DFT results

Task: estimate the HSE result for K2CdNpSe4 in P2/m.
Answer: calculated bandgap energy 1.71 eV

Task: estimate the HSE result for tetragonal Fr2NiCl4 in I4/mmm.
Answer: calculated bandgap energy 4.06 eV

Task: estimate the r²SCAN result for tetragonal Sr2Pt4AlGe3 in P-4m2.
Answer: calculated bandgap energy 0.00 eV

Task: estimate the GW (G₀W₀@r2SCAN) result for yavapaiite-type BaGe(PO4)2.
Answer: calculated bandgap energy 7.99 eV

Task: estimate the HSE result for rhombohedral UHBrCl in R3m.
Answer: calculated bandgap energy 2.33 eV

Q: What does GW (G₀W₀@HSE06) give for SrSi2-type BaSi2?
A: The calculated bandgap energy is 0.44 eV.
In the lab, BaSi2 (orthorhombic, BaSi2 type, Pnma) shows a band gap of 1.3 eV (300 K, indirect; one of two listed values).

Q: What does r²SCAN give for YMn2Ga5 in I4/mmm?
A: The calculated bandgap energy is 0.00 eV.

Q: What does HSE give for triclinic CuPuH2Cl8 in P-1?
A: The calculated bandgap energy is 2.73 eV.

Q: What does HSE give for rhombohedral Cs4CaNi3F12 in R-3m?
A: The calculated bandgap energy is 6.34 eV.

Task: estimate the r2SCAN+rVV10 result for orthorhombic KAgZnS2 in Cmme.
Answer: calculated bandgap energy 2.13 eV

Q: What does r2SCAN+rVV10 give for triclinic C14H15ClN2O in P-1?
A: The calculated bandgap energy is 2.26 eV.

Q: What does HSE give for tetragonal RbKLi2Se2 in P4mm?
A: The calculated bandgap energy is 3.44 eV.

Q: What does r²SCAN give for orthorhombic Sr2CuPdO5 in Cmc21?
A: The calculated bandgap energy is 0.00 eV.

Task: estimate the HSE result for hexagonal ZrTa4S8 in P63/mmc.
Answer: calculated bandgap energy 0.00 eV

Task: estimate the HSE result for monoclinic AgNiSe4 in P2/c.
Answer: calculated bandgap energy 0.00 eV

Task: estimate the HSE result for orthorhombic CsMoSbO6 in Ima2.
Answer: calculated bandgap energy 3.88 eV

Q: What does HSE give for monoclinic Cs2AmO2F4 in C2/m?
A: The calculated bandgap energy is 3.70 eV.

Q: What does HSE give for HfGeTe3 in Pnma?
A: The calculated bandgap energy is 0.55 eV.

Q: What does r2SCAN+rVV10 give for monoclinic CsPmMgTe3 in P21/m (remark: 4f levels left out)?
A: The calculated bandgap energy is 1.92 eV.

Task: estimate the GW (G₀W₀@r2SCAN) result for monoclinic HgCd2Se3 in Cc.
Answer: calculated bandgap energy 0.89 eV

Task: estimate the HSE result for cubic AgSbF6 in Fm-3m.
Answer: calculated bandgap energy 3.56 eV

Q: What does HSE give for Li3US4 in P2/c?
A: The calculated bandgap energy is 2.35 eV.

Task: estimate the r2SCAN+rVV10 result for monoclinic C12H16N6O2 in C2/c.
Answer: calculated bandgap energy 3.12 eV

Q: What does r²SCAN give for orthorhombic EuPdIn2 in Cmcm?
A: The calculated bandgap energy is 0.00 eV.